- face-centered cubic Sn: r2SCAN meta-GGA ΔH_f 0.2 eV per atom; vs lab value: Sn (grey, Fd-3m): formation enthalpy -2.1 kJ/mol (298 K)
- Lu3Ni6Si2 in Im-3m: r2SCAN meta-GGA ΔH_f -0.7 eV per atom
- SnTbO3Cl in No. 12: HSE06 hybrid DFT (remark: 4f levels left out) calculated direct band gap 4.97 eV, calculated band gap with SOC 4.92 eV
- Cu2SrAs2 in No. 139, (105)-oriented surface: r2SCAN+rVV10 specific surface energy 0.7 J m-2
- cubic TiSrO3: a fit to the RPA's screening (on r2SCAN's bands) range-separation parameter of the model dielectric function 1.44 Å⁻¹
- Ga3IrMg2 in No. 63: r2SCAN meta-GGA net magnetic moment μ 0.0 μ_B/atom
- BaZrB2O6 in No. 167: HSE06 hybrid DFT ΔH_f -3.1 eV per atom
- CuI3 in No. 13: r2SCAN+rVV10 mean atomic volume 34 Å^3/atom
- OsZrSi in No. 62: r2SCAN meta-GGA particle elongation (Gibbs–Wulff construction) 1.06, Wulff shape flatness 1.08, largest {hkl} Wulff area fraction 30 %, area-weighted mean surface energy from the Wulff construction 2.271 J m-2, formation energy of a 5 nm nanoparticle -0.616 eV per atom, Wadell sphericity of the Wulff polyhedron 0.95
- LiMgCuAl in F-43m, (110) surface: r2SCAN meta-GGA work function φ 3.5 eV
- NbSnO4 in No. 8, substitutional N on the O site (N_{O}): r2SCAN, against HSE06's band edges E_C − E_D 0.79 eV, deepest defect level measured from the nearest band edge 0.79 eV, E_A − E_V of the dopant 1.11 eV
- HfSc2N3 in No. 71: r2SCAN meta-GGA bulk elastic modulus 236 GPa